{"compound": "La5Li5N12Si4(100)", "space_group": "P-4b2, tetragonal", "system": "terminated by Si over LiN, from the bulk band edges", "method": "HSE", "ionization potential [eV]": 4.8}
{"compound": "LiTa3O8", "space_group": "C2/c", "system": "Ta vacancy, site 8f at 0.24 0.09 0.75", "method": "HSE", "E(−5/−2) - E_VBM [eV]": 2.56, "E_CBM - E(−5/−2) [eV]": 2.42}